Calculated properties

bare (110) surface of RuAl, ordered monolayer of the alcohol C10H5F17O (R-OH → RO* + ½ H2, R = 1H,1H,2H,2H-perfluorodecyl), 3.19 molecules per nm², 2 per cell; optB88-vdW on rev-vdW-DF2 geometries (remark: this kind of calculation missed its lab check; r2SCAN+rVV10's magnetism here may be an artefact; such changes were mostly too negative; noisy by about 0.05 eV); change in work function on coating: -0.10 eV